Cr<sub>2</sub>Tl<sub>2</sub>TeSe<sub>6</sub> (space group C2/m, No. 12) by r²SCAN+rVV10 -> electric field gradient V<sub>zz</sub> at Te -1.04 ×10²¹ V/m², (V<sub>xx</sub> − V<sub>yy</sub>)/V<sub>zz</sub> at the Te site 0.25